First-principles data

crystal & symmetry & case & lab value & method & remark & result \\
\hline
cubic Ba$_2$GaTaO$_6$ & Fm$\bar{3}$m, No. 225 & - & - & DFT (PBEsol) & without LO-TO splitting & maximum zone-center phonon frequency (no LO-TO splitting) 787 cm^-1 \\
orthorhombic ordered Sr$_{0.5}$Ca$_{0.5}$Cd & Amm2, No. 38 & - & - & DFT (PBEsol) & - & mean atomic volume 31 A^3/atom \\
cubic TiRhIrIn & F$\bar{4}$3m, No. 216 & - & - & r²SCAN+rVV10 & - & N(E) within ~0.2 eV of E$_F$ 0.887 states/eV per atom; mean magnitude of the group velocity on the Fermi surface 2.762 10⁵ m/s \\
tetragonal LuIn$_2$Al & P4/mmm, No. 123 & - & - & HSE12s & - & calculated band-gap energy 0.0 eV \\
monoclinic Nb$_3$W$_2$Mo & P2/m, No. 10 & - & - & DFT (r2SCAN) & without LO-TO splitting & maximum zone-center phonon frequency (no LO-TO splitting) 244 cm^-1 \\
Hf2TaNbGe2 & Immm & - & - & DFT (LDA) & - & N(E) within ~0.4 eV of E$_F$ 0.501 states/eV per atom \\
half-Heusler YPdSb & F$\bar{4}$3m, No. 216 & - & - & DFT (r2SCAN) & - & minimum optical phonon frequency ω$_{min}$ at the Γ point (imaginary modes negative) 142.1 cm^-1 \\
tetragonal NbZr$_5$N$_6$ & P4/mmm, No. 123 & - & - & DFT (r2SCAN) & - & ΔE$_f$ -1.8 eV per atom \\
orthorhombic Ag$_2$CdSiS$_2$Se$_2$ & Fmm2, No. 42 & - & - & BEEF-vdW & - & hole effective mass m$_h$* harmonically averaged over directions 0.737 m0 \\
SiO2 & C2 & - & SiO2 (phase not stated): static permittivity = 3.9 & DFT (r2SCAN) & - & static dielectric constant 4 \\
Co2NiAl & P4/mmm & at 12 GPa & - & DFT (r2SCAN) & - & magnetic moment per atom 0.8 μ_B/atom \\
hexagonal Sc$_2$SbBi & P6$_3$/mmc, No. 194 & under biaxial strain of +1.5% in the (0001) plane, other dimensions fixed & - & SevenNet-l3i5 (machine-learned potential) & without LO-TO splitting & maximum zone-center phonon frequency (no LO-TO splitting) 191 cm^-1 \\